Simulation summary

We ran r²SCAN on LiMg6ScO8 (lithium magnesium scandium oxide) (No. 123) and found that its atomic volume is 9.4 Å3/atom. When Pb4GaSb3O13 (R3m) is calculated with r2SCAN shifted to the HSE06 gap, the calculated absorption edge offset above Eg is 0.67 eV, the direct absorption edge (α = 10 μm⁻¹) is 3.85 eV, the linear absorption coefficient (direct transitions, 589 nm) is 0.00 per μm and the theoretical maximum power conversion efficiency of a 0.5 μm thick solar cell from direct absorption is 4.2 %. We ran r²SCAN on the Pt-Cu-Ga compound Pt8CuGa2 (No. 12) and found that its nearest-neighbour Pt–Ga distance is 2.52 Å and its nearest-neighbour Pt–Cu distance is 2.61 Å. We ran r²SCAN on LaFeGa2 (Cmmm) and found that its Ga 4s orbital occupancy per atom is 1.2, its EF-referenced center of mass of the occupied Ga 4s partial DOS is -6.46 eV, its Ga 4p orbital occupancy per atom is 2.3 and its EF-referenced center of mass of the occupied Ga 4p partial DOS is -2.34 eV. When Sc5Ir6Al (Immm) is calculated with r²SCAN, the plasma frequency is 2.19 eV, the square root of the mean-square Fermi velocity is 5.29 ×10⁵ m/s, the electrical resistivity times electron MFP is 58.3 ×10⁻¹⁶ Ω m², the smallest principal plasma frequency is 2.06 eV, the maximum plasma frequency is 2.26 eV and the ρ0λ along the best axis is 56.8 ×10⁻¹⁶ Ω m². We ran r²SCAN on Cu3PO4 (P-43m) and found that its reflectance at 450 nm is 14 %, its reflectance at 550 nm is 15 %, its reflectance at 633 nm is 14 % and its reflectance at 650 nm is 14 %. When Zr2Rh5Pt (Pbam) is calculated with r²SCAN, the unscreened intraband plasma energy is 5.38 eV, the lowest principal unscreened plasma frequency is 5.23 eV, the energy of the lowest-lying plasmon is 9.93 eV, the localized surface plasmon resonance quality factor −ε1/ε2 at 633 nm is 0.14, the total solar absorptance of an opaque surface is 39 % and the T_lum (film thickness 10 nm) is 23 %. We ran r²SCAN on La3Ir2Ge3 (lanthanum iridium germanide) (No. 63) and found that its formation energy per atom is -0.91 eV atom⁻¹. We ran r²SCAN on Rh3YSiB (No. 187) and found that its unscreened intraband plasma energy is 4.89 eV, its lowest principal unscreened plasma frequency is 2.84 eV, its energy of the lowest-lying plasmon is 18.61 eV, its localized surface plasmon resonance quality factor −ε1/ε2 at 633 nm is 0.05, its total solar absorptance of an opaque surface is 38 % and its T_lum (film thickness 10 nm) is 27 %. We ran r²SCAN on HfTa2B4 (hafnium tantalum boride) (No. 71) and found that its calculated bandgap is 0.00 eV. We ran r²SCAN on Ca2IrPd3Ge4 (P-4m2) and found that its bulk modulus B is 111 GPa. We ran r²SCAN on LiAgMgF4 (lithium silver magnesium fluoride) (No. 74) and found that its mh* along a is 8.8 m_0, its hole effective mass along the c axis is 19 m_0 and its mh* (∥ b) is 42 m_0.